Calculated properties

NbW₃S₂Se₆ (Cm), (001) in-plane biaxial strain of +0.8% by PBE+D3(BJ) → cell volume per atom 20 Å^3/atom